{"formula": "Ir2PdSn4", "sg": "R-3m", "case": "(10-11) surface, 10.8 Å film", "xc": "PBEsol", "DOS within ~0.2 eV of EF [states/eV per atom]": 0.566}
{"formula": "Fe8Si", "sg": "I4/mmm", "xc": "HISS", "DOS within ~0.2 eV of EF [states/eV per atom]": 0.354, "spin polarization ratio near the Fermi energy [%]": -46.52, "maximum atom-resolved spin moment [Bohr magnetons]": 2.965}
{"formula": "NaFeF3", "sg": "Pnma", "case": "(100) surface, 8.5 Å film", "xc": "WC", "DOS within ~0.2 eV of EF [states/eV per atom]": 0.615, "spin polarization ratio near the Fermi energy [%]": -100, "maximum atom-resolved spin moment [Bohr magnetons]": 3.663}
{"formula": "Zn2Au3Ti", "sg": "P4/mmm, #123", "xc": "SCAN+rVV10", "DOS within ~0.2 eV of EF [states/eV per atom]": 0.426, "spin polarization ratio near the Fermi energy [%]": 8.46, "maximum atom-resolved spin moment [Bohr magnetons]": 0.721}
{"formula": "Mg3Ir2Ag", "sg": "P4/mmm", "case": "(110) surface, 11.2 Å film", "xc": "r2SCAN+rVV10", "remark": "doubtful", "DOS within ~0.2 eV of EF [states/eV per atom]": 0.370}
{"formula": "FePt4", "sg": "I4/m", "case": "(110) surface, 4.3 Å film", "xc": "HISS", "remark": "doubtful: the cells may be in different spin or electronic states, so their differences needn't come from the stated change", "DOS within ~0.2 eV of EF [states/eV per atom]": 0.297, "spin polarization ratio near the Fermi energy [%]": 2.56, "maximum atom-resolved spin moment [Bohr magnetons]": 3.596}
{"formula": "NiAu5", "case": "(100) film, about 13 Å thick ({100} on the underlying tetragonal axes)", "xc": "HSE06", "DOS within ~0.2 eV of EF [states/eV per atom]": 0.341}
{"formula": "NbPd7", "sg": "I4/mmm", "case": "(100) surface, 5.9 Å film", "xc": "vdW-DF3-opt1", "DOS within ~0.2 eV of EF [states/eV per atom]": 0.911}